Calculations on tetragonal YBiTe (space group P4/nmm) with r2SCAN, from the optical spectrum yield an intraband plasma energy ħω_p of 4.53 eV.